r2SCAN+rVV10 gives the reaction Mo(CO)6 → Mo(CO)5* + CO on chlorinated monoclinic HfO2(-111), with 2.3 terminal Cl and 6.9 bridging Cl per nm² (1.31 nm² cell) (remark: includes the strain of a crowded layer) a d(Mo–Cl) of the new bond in the product of 2.65 Å.